DFT results

With r²SCAN+rVV10, we obtain for K2Cu3Se3 [C2/m, no. 12] a transparency bandwidth above the lowest plasmon energy of 0.29 eV, a hyperbolic bandwidth of 0.74 eV, a C* (CIE L*C*h) of 0.0, a CIE L* of 49, an a* (redness/greenness) of 0.00 and a colour coordinate b* of 0.0.
Calculations on KNaMgGeO4 [Pca2_1, no. 29] with HSE yield a calculated band gap of 5.37 eV.
Calculations on CsSbTeSe3 [P-1, no. 2] with r²SCAN+rVV10 yield a net magnetic moment μ of 0.00 μB/atom.
With r²SCAN, we obtain for PrCu2Al3 [P6/mmm] a formation energy of -0.48 eV atom⁻¹.
With r²SCAN, of the electrons alone, at long wavelengths, we obtain for Pb7GeTe8 [Fm-3m, no. 225] an optical anisotropy Δn of 0.000 and a refractive index n of 5.132.
With r²SCAN, we obtain for AuCu3-type YSn3 [Pm-3m, no. 221] a bulk resistivity at room temperature of 27.6 μΩ-cm.
Calculations on CsF3 [R-3m, no. 166] with r²SCAN yield a formation energy of -1.58 eV atom⁻¹.
Calculations on the (110) NaAl4W3Re4O27 surface [Pc, no. 7] with r²SCAN yield a surface energy γ of 1.16 J/m^2.
With HSE, we obtain for Hf2TiNb3O9N3 [P2_1, no. 4] a calculated min. direct gap of 3.48 eV, a calculated fundamental gap including spin–orbit effects of 3.47 eV, a theoretical density of 7.03 g/cc and an E_hull (compound itself excluded from the hull) of 78 meV/atom.
Calculations on CsCuO2F4 [C2/m] with the Bethe-Salpeter equation for an X-ray absorption spectrum (on r²SCAN's bands) yield an O K-edge XANES first-peak cross section (BSE) of 6.89 Mb.
Calculations on ScGaAs2 [Cmc2_1, no. 36] with r²SCAN yield a net magnetic moment μ of 0.00 μB/atom.
Calculations on the (001) TaAu2 surface [Cmcm, no. 63] with r²SCAN+rVV10 yield a surface energy γ of 1.50 J/m^2.
Calculations on CsCuTeS3 [P2_13, no. 198] with r²SCAN+rVV10 yield a theoretical density of 3.73 g/cc, an E_hull (compound itself excluded from the hull) of 7 meV/atom and an E_coh of 3.33 eV atom⁻¹.
With r²SCAN+U, we obtain for Co2V2O7 [P-1, no. 2] a formation energy of -1.99 eV atom⁻¹.
Calculations on Tl2SnTe5 [I4/mcm] with HSE yield a calculated band gap of 0.29 eV. When Tl2SnTe5 (phase not stated) is measured, the band gap is 0.25 eV (Seebeck curve shape).
Calculations on the (011) Rb2BrCl5 surface [P2_1/m, no. 11] with r²SCAN+rVV10 yield a surface energy γ of 0.21 J/m^2.